First-principles data

trigonal MgRhBi2 (0001) surface in P-3m1, No. 164 / DFT (r2SCAN) / work function 3.49 eV
orthorhombic Ca6Ag2Hg (1 1 1) surface in Immm, No. 71 / DFT (r2SCAN) / work function 2.97 eV
monoclinic Rh7Pt5 (1 0 0) surface in C2/m, No. 12 / DFT (r2SCAN) / work function 5.32 eV
trigonal YAl2Si2 (0001) surface in P-3m1, No. 164 / DFT (r2SCAN) / work function 4.20 eV